Calculated properties

optB88-vdW//rev-vdW-DF2 predicts that the reaction CH3CH2OH* → CH3CH2O* + H* on Ru(0001) precovered with 1.9 (Cp) per nm² (1.59 nm² cell) (remark: the same calculation in rev-vdW-DF2 missed its lab check on clean surfaces' barriers; the clean surface's cell may differ in width) has an energy of the transition state less that on the clean surface, both relative to the gas of -0.07 eV.
rev-vdW-DF2 predicts that cleavage of CO$_2$* into CO* and O* on Mo(110) with 10.7 CO per nm² preadsorbed (1.12 nm² surface supercell) (remark: this method missed its lab check on clean surfaces' barriers; the saddle is mainly another motion than the bond's breaking; it binds differently on the clean surface) has an energy of the transition state less that on the clean surface, both relative to the gas of 1.48 eV.